Calculated properties

amorphous 4:1:1 indium-gallium-zinc oxide, O atom (bonded to 3 In; 3.75 Å from the defect) at an O vacancy (charge +2; the missing O was bonded to 2 In and 2 Zn; nearest metals In at 2.0 Å, Zn at 2.4 Å, In at 2.7 Å, Zn at 2.8 Å and In at 3.4 Å) by HSE06 on r2SCAN geometries (remark: such values missed their lab check; a learned potential made the glass; includes a lasting rearrangement of the glass; the sign means little, as η is near 1) -> ¹⁷O quadrupole coupling constant (C_Q) 3.68 MHz
amorphous 2:1:3 indium-gallium-zinc oxide, O atom (bonded to 1 In and 3 Zn at 1.96 to 2.18 Å), undefected host, quenched structure no. 2 by r²SCAN (remark: such values missed their lab check; a learned potential made the glass) -> ¹⁷O quadrupole coupling constant (C_Q) -3.13 MHz, electric field gradient asymmetry parameter 0.79
amorphous InGaZnO4, O atom (bonded to 1 In, 2 Ga and 1 Zn at 1.89 to 2.22 Å), undefected host, quenched structure no. 8 by r2SCAN with semicore states (remark: such values missed their lab check; a learned potential made the glass) -> ¹⁷O quadrupole coupling constant (C_Q) 3.49 MHz
amorphous 2:1:2 indium-gallium-zinc oxide, O atom (bonded to 1 In, 2 Ga and 1 Zn at 1.89 to 2.46 Å), undefected host, quenched structure no. 4 by r²SCAN (remark: such values missed their lab check; a learned potential made the glass) -> ¹⁷O quadrupole coupling constant (C_Q) 3.74 MHz, electric field gradient asymmetry parameter 0.75